Simulation summary

Crystal; Space group; System; Method; Remark; net spin moment [Bohr magnetons per atom]; expt.
PuIr3B2; P6/mmm; -; LDA; -; 0.85; -
Ge2Ni2PtRu; P4mm; -; r²SCAN+rVV10; -; 0.20; -
NiPrSi; P4/nmm; -; PBEsol+U; doubtful: the run may have ended in a false, metastable or unconverged electronic or spin state; 0.87; -
AlCo2Cu5; R-3m; uniaxial strain ∥ [0001]: +1.5%; r2SCAN; -; 0.45; -
HfVCr2N2; Amm2; on the lattice of HfVMo2N2; optB86b-vdW; -; 0.46; -
B20 MnSi; P213; -; PBEsol+SOC; -; 0.49; saturation moment per atom = 0.2 μB (below Curie temperature)
CoMgMnPt; P-42m; (100) in-plane biaxial strain of +1%; PBEsol; -; 1.05; -
AgCuNi4; Amm2; -; PBEsol; -; 0.30; -